Crystal & Space group & Functional & Result \\
\hline
Cs$_2$AgCeBr$_6$ & No. 225 & r2SCAN+U & B/G 2.81; longitudinal elastic wave velocity (v$_l$) 2.80 km/s; sound velocity v$_T$ (shear mode) 1.37 km/s; average sound velocity 1.54 km/s; Debye temperature (Θ$_D$) 137 K; minimum lattice thermal conductivity κ$_{min}$ 0.27 W m⁻¹ K⁻¹ \\
ZrFe$_5$Al$_7$ & No. 44 & r2SCAN & bulk modulus B 128 GPa \\
Cs$_2$AgPuBr$_6$ & No. 12 & r2SCAN+U & atomic volume 36.9 Å^3/atom \\
Fr$_2$NaInBi$_2$ & No. 72 & r2SCAN+rVV10 & formation energy per atom -0.53 eV atom⁻¹ \\
BaPdPtSn$_2$ & No. 119 & r2SCAN & absorptive part of the interband relative permittivity at 3 eV 8.1; absorptive part of the interband relative permittivity at 5 eV 7.1 \\
TaPd$_{12}$Sn$_3$ & No. 123 & r2SCAN & per-atom electron population of the occupied Ta(5d) states 3.6; Ta 5d-band center vs. E$_F$ (occupied states) -3.87 eV; per-atom electron population of the occupied Pd(4d) states 9.3; Pd 4d-band center vs. E$_F$ (occupied states) -3.37 eV; per-atom electron population of the occupied Sn(5s) states 1.4; Sn 5s-band center vs. E$_F$ (occupied states) -7.99 eV \\
Heusler Ba$_2$HgSn & - & r2SCAN & r²SCAN bandgap excluding SOC 0.19 eV \\
Ba$_3$MgPa$_2$O$_9$ & No. 164 & r2SCAN & electron effective mass 13.00 m_e \\
Sr$_3$VN$_3$ & No. 63 & r2SCAN shifted to the HSE06 gap & calculated absorption onset relative to the band gap 0.41 eV; photon energy at which the direct absorption coefficient reaches 10 μm⁻¹ 2.33 eV; direct contribution to the absorption coefficient at 589 nm 0.00 per μm; ideal solar conversion efficiency of a 0.5 micron thick PV cell without phonon-assisted absorption 13.8 % \\
ZnIn$_6$Ga & No. 38 & r2SCAN & optical dielectric constant (real part, 633 nm) -43; imaginary part of the dielectric function at 633 nm 16 \\
Ag$_3$Pd$_3$GaO$_8$ & No. 12 & r2SCAN & 4d-projected local density of states at the Fermi level per eV per silver atom 0.010; 4d-projected local density of states at the Fermi level per eV per palladium atom 0.079; 4s-projected local density of states at the Fermi level per eV per gallium atom 0.00; 4p-projected local density of states at the Fermi level per eV per gallium atom 0.009; 2p-projected local density of states at the Fermi level per eV per oxygen atom 0.033 \\
MgAuZn$_3$ & No. 11 & r2SCAN & density of states at the Fermi level with spin-orbit coupling 0.31 per eV per atom \\